Simulation summary

Within PET-OMAD-S (machine-learned potential), tetragonal ordered HfIn₀.₅Al₀.₅ (P4/mmm) is found to have a volume of 19.7 Å³ per atom.
A Hg-on-Tl substitution in monoclinic Tl₂SnF₂Cl₄ (C2/m) (substitution level 1/8) was studied in hybrid DFT (HSE06), where its calculated widest gap near the Fermi level equals 1.613 eV, its calculated gap between filled and empty levels equals 1.226 eV, its net spin moment of the cell equals 1 μB and its largest spin moment on one atom equals 0.496 μB.
An Al-on-Mg substitution in trigonal Ca₂MgCu₂ (P3̄m1) (substitution level 1/6) was studied in r²SCAN+rVV10, where its substitution energy equals -0.79 eV.
Within DFT (r2SCAN), the (100) surface of Ca4FeO5 (I4/m) (3.7 Å film) is found to have a mean distance to the nearest neighbour of 2.159 Å, a distance between the film's outermost nuclei of 3.350 Å and a shortest distance between two atoms of 1.992 Å.